Calculated properties

When the etch step *Ga + *OH + HCl(g) → *Ga-Cl + H2O(g) (HCl turning OH into H2O; once the site has reacted with 1 HCl) on unpassivated β-Ga2O3 (010) surface (1.37 nm² slab model) is calculated with r2SCAN+rVV10 (remark: the surface is metastable, as it has a lower form), the new Ga-Cl bond length in the product is 2.31 Å.